Calculated properties

According to r2SCAN, Al on Si's site next to Al on Si's site in diamond cubic Si in Fd-3m (net spin 0 μB at charge 0 and 1 μB at charge -1) (remark: such values missed their lab check) has a relaxation energy (charge 0, from the geometry of charge -1) of 0.11 eV, a Huang Rhys factor (charge 0, from the geometry of charge -1) of 4.5, an effective phonon energy (charge 0, along the 0/-1 configuration coordinate) of 25 meV, a relaxation energy (charge -1, from the geometry of charge 0) of 0.17 eV, a Huang Rhys factor (charge -1, from the geometry of charge 0) of 5.0 and an effective phonon energy (charge -1, along the 0/-1 configuration coordinate) of 33 meV.
According to HSE06 on r2SCAN geometries, substitutional C on the As site at the As-core 90° Shockley partial in boron arsenide (BAs) in F-43m, #216 (Burgers vector 1/6⟨112⟩, line along ⟨110⟩, glide plane (111), core structure: glide set, with the double-period reconstruction, one defect per 13.5 Å of line) (remark: the same calculation in r2SCAN missed its lab check in Si; includes the potential of a charged line, which depends on the cell) has a binding energy to the dislocation (positive if they attract, Fermi level 0.13 eV above the valence band) of 1.31 eV and a binding energy to the dislocation (positive if they attract, Fermi level 0.89 eV above the valence band) of 1.31 eV.